Simulation summary

Within DFT (LDA), Cs<sub>3</sub>Au<sub>2</sub>I (space group P4/mmm) is found to have a harmonic average of the effective mass of holes over crystal directions of 0.255 m0, an isotropic shear modulus μ (Hill approximation) of 11.12 GPa, a modulus of elasticity (Hill average) of 28.28 GPa, an elastic constant C<sub>11</sub> of 29.91 GPa and an elastic constant C<sub>12</sub> of 13.51 GPa.
Within r²SCAN+rVV10, Zr<sub>3</sub>TiO<sub>8</sub> (space group P-43m) (remark: doubtful) is found to have an effective mass of electrons of 2.02 m0.
Within GW (G₀W₀@r²SCAN), InGa<sub>3</sub>BP<sub>5</sub> (space group R3m) ((11-20) biaxial strain, ε = -1.5%) is found to have a calculated direct band gap of 0.819 eV.
Within hybrid DFT (HSE06), Au<sub>2</sub>Te<sub>2</sub>Se (space group C2/m) (remark: doubtful: the cells may differ in a second way, such as a distortion that only some of them made, so their differences needn't come from the stated change) is found to have a mean density of states in a window of roughly ±0.2 eV centred on E<sub>F</sub> of 0.416 states/eV per atom.
Within DFT (LDA), Pb<sub>2</sub>CdO<sub>3</sub> (space group I4/mmm) is found to have a harmonic average of the effective mass of holes over crystal directions of 0.433 m0.
Within DFT (LDA), KSrSb (space group P4/nmm) is found to have a mean atomic volume of 40 Å3/atom.
Al<sub>5</sub>N<sub>2</sub>PAs<sub>2</sub> (space group R3m) (ordering with R3m symmetry, 30% of pairs unlike) was studied in DFT-PBEsol, where its mean atomic volume equals 17 Å3/atom.
GaAl<sub>2</sub>B<sub>2</sub>Sb<sub>5</sub> (space group R3m) (ordering with R3m symmetry, 30% of pairs unlike) was studied in PET-OMAD-S (machine-learned potential), where its mean atomic volume equals 24 Å3/atom.
Within DFT-PBEsol, PuIr<sub>2</sub>Si<sub>2</sub> (space group P4/nmm) (remark: not the ground state) is found to have a cell parameter a of 4.089 angstrom, a cell length c of 9.840 angstrom, a ρ of 13.82 g cm⁻³, an average distance from each atom to its closest neighbor of 2.532 angstrom, a shortest Si nearest-neighbour distance of 2.368 angstrom and a longest Si bond length in the first coordination shell of 2.414 angstrom.
KLaCl<sub>4</sub> (space group P4/mmm) was studied in DFT (r2SCAN), where its mean atomic volume equals 29 Å3/atom.
Ru3Ag2Mn7 (space group P3m1) was studied in SevenNet-0 (machine-learned potential), where its E<sub>form</sub> equals 0.2 eV/atom.
Within DFT-PBEsol, Mg<sub>2</sub>Cd<sub>2</sub>ZnS<sub>5</sub> (space group Imm2) is found to have a mean atomic volume of 23 Å3/atom.
GeSn<sub>2</sub> (space group P-3m1) was studied in DFT-PBEsol, where its calculated E<sub>g</sub> equals 0.0 eV.
Within DFT (r2SCAN), Cd<sub>3</sub>SnS<sub>3</sub>Te (space group Amm2) is found to have a mean atomic volume of 24 Å3/atom.
C<sub>13</sub>H<sub>16</sub>Ru (space group P2<sub>1</sub>2<sub>1</sub>2<sub>1</sub>) (pressure: 2 GPa) was studied in HSE06+D3, where its longest C bond length in the first coordination shell equals 1.487 angstrom and its ΔV/V equals -10.94 %.
Within r²SCAN+D3(BJ), PdO<sub>2</sub>F<sub>2</sub> (space group P-1) ((100) biaxial strain, ε = +2.4%) is found to have a harmonic average of the effective mass of holes over crystal directions of 3.176 m0, an energy difference ΔE with respect to the unstrained lattice of 3.998 meV/atom and an average in-plane normal stress (+ tensile, − compressive) of 2.423 GPa.
OsCl<sub>4</sub> (osmium tetrachloride) (space group Cmmm) was studied in PBEsol+SOC, where its net magnetic moment μ equals 0.0 Bohr magnetons per atom.
Within OFR2, ScHfN (space group P-6m2) is found to have a mean atomic volume of 15 Å3/atom.
Within GLLB-SC, corundum-type indium sulfide (uniaxial strain ∥ [0001]: +1.5%, transverse dimensions constant) is found to have a harmonic average of the effective mass of holes over crystal directions of 0.756 m0.
Within DFT (r2SCAN), CaNiSi<sub>2</sub> (space group P6<sub>3</sub>/mmc) (+1% axial strain in the [0001] direction) is found to have a cell parameter a of 3.853 angstrom, a cell length c of 10.80 angstrom, a ρ of 3.708 g cm⁻³, an average distance from each atom to its closest neighbor of 2.494 angstrom, a shortest Si nearest-neighbour distance of 2.320 angstrom and a longest Si bond length in the first coordination shell of 2.585 angstrom.
BaMgNi<sub>5</sub>P<sub>2</sub> (space group P4/mmm) (+0.5% axial strain in the [110] direction) was studied in DFT (r2SCAN), where its mean atomic volume equals 15 Å3/atom.
Within rev-vdW-DF2, Au<sub>2</sub>AlGaO<sub>4</sub> (space group R-3m) is found to have a calculated direct band gap of 1.845 eV.
Hf<sub>2</sub>Ir<sub>2</sub>Co<sub>2</sub>InGa (space group P-4m2) was studied in DFT-PBEsol, where its reflectance R at λ = 589 nm equals 50.18 %, its refractive index at 589 nm equals 3.822, its imaginary refractive index (589 nm) equals 2.726, its refractive index at 193 nm equals 1.699 and its imaginary refractive index (193 nm) equals 2.297.
Sn<sub>2</sub>TiS<sub>2</sub>Se<sub>4</sub> (space group P3m1) was studied in r²SCAN+D3(BJ), where its E<sub>form</sub> equals -0.8 eV/atom.
Within PET-OMat-S (machine-learned potential), Fe<sub>2</sub>CuAl<sub>2</sub>Ga (space group I4/mmm) is found to have a mean atomic volume of 12 Å3/atom.
Within GLLB-SC, SrZrO3 (space group Cmcm) (at 2.5 GPa) is found to have a calculated direct band gap of 6.704 eV.
PdNiCuSn (space group Pmmm) was studied in DFT-PBEsol (remark: without LO-TO splitting), where its maximum zone-center phonon frequency (no LO-TO splitting) equals 232 1/cm.
Within optB88-vdW, CrFeCo<sub>4</sub>Al<sub>2</sub> (space group R-3m) is found to have a net magnetic moment μ of 1.0 Bohr magnetons per atom.
AlSCl (space group R3m) was studied in rev-vdW-DF2, where its mean atomic volume equals 23 Å3/atom.
Within DFT-PBEsol, Ti<sub>3</sub>Si<sub>4</sub>C<sub>7</sub> (space group R3m) (pressure: 4.5 GPa) is found to have a mean atomic volume of 11 Å3/atom.
Within DFT-PBEsol, Ba<sub>3</sub>NiO<sub>4</sub> (space group R-3c) is found to have a mean atomic volume of 18 Å3/atom.
CdZnGeSe<sub>4</sub> (space group I-4) ((001)-plane biaxial strain: -4.5%, cell clamped out of plane) was studied in r²SCAN0, where its calculated E<sub>g</sub> equals 2.9 eV.